compound; space group; system; theory; remark; result
MnFeAl; P4/nmm; -; DFT-HSE06; -; net magnetic moment μ 2.15 μB/atom
AgCu3(100) surface; P4/nmm, no. 129; film 6.8 angstroms in thickness; DFT-PBEsol; -; near-Fermi-level density of states (DOS, window half-width ≈ 0.2 eV) 0.295 states/eV per atom
AuBaGa; P2_13, no. 198; -; PET-OMAD-S (machine-learned potential); -; "polycrystalline longitudinal elastic wave velocity vl 2.647 km s⁻¹; isotropic aggregate VS 0.841 km s⁻¹; elastic Debye temperature θD 94.45 K"
ordered Ba0.5Sr0.5Cl2; R-3m, no. 166; -; DFT-PBEsol; doubtful; electron effective mass 0.38 m₀
NiO3Pt(11-20) surface; R-3, no. 148; film 5.1 angstroms in thickness; DFT-r2SCAN; not the ground state; surface energy 1.72 J/m2
Sr4Mg2BiP3; Cm; -; DFT (LDA); doubtful: it includes the strain energy of another functional's geometry; mixing energy relative to Sr2MgBi2 and Sr2MgP2 in the Cmc21 structure 17.81 meV per atom
AsPtSb(001) surface; P2_1/c, no. 14; film 9.4 angstroms in thickness; DFT-HSE06; -; near-Fermi-level density of states (DOS, window half-width ≈ 0.2 eV) 0.208 states/eV per atom
AgBa(010) surface; Pnma, no. 62; film 7.3 angstroms in thickness; SOGGA; -; work function φ 2.51 eV
La2Ir3RhGe4; P-4m2; neutral Rh-on-Ge antisite (site 1 of 3), 30-atom cell, from the pure elements; DFT-PBEsol; -; formation enthalpy 1.28 eV
Br2NbO; C2, no. 5; 2D slab, number of layers: 1; r2SCAN+D3(BJ)-ATM; -; electron affinity 4.82 eV
Bi4S2Sb2Te7; -; cadmium-for-bismuth substitution (site 2 of 4) in a sheet, 12.5% Cd doping; DFT-HSE06; -; theoretical highest occupied to lowest unoccupied eigenvalue gap 0.000 eV
AgCo3Cu; Pm, no. 6; gold-for-copper substitution (site 2 of 2), 1 of 8 replaced; DFT-PBEsol; -; "near-Fermi-level density of states (DOS, window half-width ≈ 0.4 eV) 1.060 states/eV per atom; spin polarization near the Fermi level -70.03 %; total spin moment ms of the cell 39.92 μB; largest local spin magnetic moment μ_spin 1.743 μB"
Ga4In2S3Te3; Cm, no. 8; 2D slab, 2-layer stack; r2SCAN+D3(BJ); -; "mean distance to the closest neighbouring atom 2.482 Å; z_max − z_min of the atomic positions 12.89 Å; mean interlayer distance 7.313 Å"
C5Nb2Ti3(100) surface; C2/m, no. 12; film 8.9 angstroms in thickness; HISS; doubtful; work function φ 4.04 eV
Cl2Cs2F4Ti; C2/m, no. 12; sulfur-for-chlorine substitution, 1 of 8 replaced; DFT-PBEsol; -; average distance from the dopant site to its nearest neighbor 2.419 Å
MoNbO4(100) surface; I-4m2, no. 119; film 7.9 angstroms in thickness; DFT-PBEsol; -; near-Fermi-level density of states (DOS, window half-width ≈ 0.2 eV) 0.225 states/eV per atom